First-principles data

- PbCdSnS₃ (P3m1, trigonal), Cd_Pb[0], 24-atom supercell, elemental reference states: DFT-HSE06 E_form -0.05 eV
- Zr₃Co₂In₃ (P31m, trigonal), In_Co[0], 24-atom supercell, elemental reference states: r2SCAN+rVV10 E_form 0.57 eV
- Ti₄InSbN₂ (P6̄m2, hexagonal), Vac_In[0], 32-atom supercell, elemental reference states: r2SCAN+D3(BJ) E_form 2.46 eV
- NaSrLaBr₆ (P3, trigonal), Naᵢ[0], 27-atom supercell, elemental reference states: DFT-r2SCAN E_form 0.43 eV